trigonal Zn3SeTe2 (space group P3m1, No. 156) by r²SCAN+rVV10 → CBM effective mass 0.13 m_e